Simulation summary

## F/Si(100) at a coverage of 16.9 nm⁻² (substrate initially bare with p(2×2) buckled dimers), recoil ejection of SiF3 from the surface, SiF<sub>3</sub> with 1 Si-Si bond to the surface given a translational kick straight out along the normal, its Si starting 0.67 Å under the highest atom, in a 1.18 nm² cell at 0 K
r2SCAN molecular dynamics results
remark: this method missed its lab check on differences between elements' cohesive energies; the threshold for a recoil of one of its atoms alone could be quite different
recoil energy at the ejection threshold: 3.98 eV
threshold recoil energy normalized to the frozen-atom removal energy: 1.35

## initially clean Cu(111) with 4.6 Br atoms added per nm², recoil ejection of Br from the surface, PKA: Br with 3 Br–Cu bonds to the surface, depth from topmost atom: 0.01 Å, direction: outward normal, cell: 0.66 nm², temperature: 0 K
r2SCAN molecular dynamics results
remark: this method missed its lab check on differences between elements' cohesive energies
recoil energy at the ejection threshold: 3.45 eV
threshold recoil energy normalized to the frozen-atom removal energy: 1.06

## (100)-oriented Si<sub>0.5</sub>Ge<sub>0.5</sub> (2×1 reconstruction, starting termination of one H per dimer atom, subsequent HF uptake of 3.3 nm⁻²), recoil ejection of GeH2 from the surface, GeH<sub>2</sub> recoiling as a unit along the outward normal, bound to the surface by 2 Ge–Si bonds, its Ge initially 3.16 Å below the uppermost atom, 1.22 nm² supercell at 0 K
r2SCAN molecular dynamics results
remark: not checked against measurements
recoil energy at the ejection threshold: 6.20 eV
threshold recoil energy normalized to the frozen-atom removal energy: 1.35

## alpha-cristobalite SiO<sub>2</sub> (101) (fluorine coverage: 4.9 atoms/nm²), recoil ejection of O from the surface, PKA: O with 2 O–Si bonds to the surface, depth from topmost atom: 1.42 Å, direction: outward normal, cell: 1.63 nm², temperature: 0 K
r2SCAN molecular dynamics results
remark: not checked against measurements
recoil energy at the ejection threshold: 11.6 eV
threshold recoil energy normalized to the frozen-atom removal energy: 1.22